Calculated properties

Ge$_3$Si$_2$C (No. 156), (11-20) surface, 3.7 Å thick layer; PBEsol; CBM depth below vacuum 4.32 eV